Simulation summary

crystal  symmetry  theory  result  experimental value
A15 GaCr$_3$  Pm$\bar{3}$n  LAK  lattice parameter a 4.941 Å  a = 4.645 Å (Cr3Si type)
rhombohedral Sb2Te3  R-3m  revPBE+D3  elastic stiffness coefficient c$_{33}$ 62.1 GPa; elastic stiffness coefficient c$_{44}$ 46.1 GPa; elastic stiffness coefficient c$_{66}$ 35.0 GPa  -